orthorhombic RuNbO₄ (Cmmm) | PET-OMat-S (machine-learned potential) | lowest zone-centre optic mode frequency (negative when imaginary) -94.00 cm⁻¹
trigonal Te (P3121) | PBEsol | lowest zone-centre optic mode frequency (negative when imaginary) 80.18 cm⁻¹
monoclinic Hf₂SiGeO₈ (P2/m) | SevenNet-0 (machine-learned potential) | lowest zone-centre optic mode frequency (negative when imaginary) 92.64 cm⁻¹
rhombohedral MgPdO₂ (R3̄m), on the lattice of MgNiO2 | PBEsol | lowest zone-centre optic mode frequency (negative when imaginary) 154.6 cm⁻¹